Computed values

Task: estimate the r2SCAN+rVV10 result for a 5-layer stack of WS2 in AbA BcB CaC AbA BaB stacking (sites lettered from the bottom, anions in capitals) (remark: not checked against measurements).
Answer: electrostatic potential offset of layer 5 relative to layer 4 (averaged over each layer's atoms, layers labelled from the bottom) -7.5 mV and charge transfer (CT) in electrons from lower layer 4 to upper layer 5 0.05 ×10¹² cm⁻²

Q: What does r2SCAN+rVV10 give for a 5-layer stack of WSe2 in AbA BcB AbA BaB CbC stacking (sites lettered from the bottom, anions in capitals) (remark: not checked against measurements)?
A: The electrostatic potential offset of layer 5 relative to layer 4 (averaged over each layer's atoms, layers labelled from the bottom) is 39.6 mV and the charge transfer (CT) in electrons from lower layer 4 to upper layer 5 is -1.34 ×10¹² cm⁻².